DFT results

At the r2SCAN level, intermetallic Ca₂Cu₈Al₁₅Pb (space group C2, No. 5) shows a density of states within about 0.4 eV of the Fermi energy of 0.233 states/eV per atom.
At the optB86b-vdW level, substitutional vanadium on the Ti site in intermetallic TiCo₄Au (space group F4̄3m, No. 216) (1 in 4) (remark: doubtful) shows a density of states within about 0.4 eV of the Fermi energy of 1.329 states/eV per atom, a spin polarisation of the electronic states near the Fermi level of -60.91 %, a total magnetization of the cell of 17.8 μ_B and a largest local magnetic moment (spin contribution) of 1.438 μ_B.
At the r²SCAN+SOC level, a Cd_In center (site 2 of 2) in intermetallic Zr₃In (space group P6₃/mmc, No. 194) (1 in 8) shows a density of states within about 0.4 eV of the Fermi energy of 0.928 states/eV per atom.
According to AM05, Rh4CuNiAl6 (space group C2/m) (remark: doubtful: the cells may differ in a second way, such as a distortion that only some of them made, so their differences needn't come from the stated change) has a density of states within about 0.4 eV of the Fermi energy of 0.396 states/eV per atom.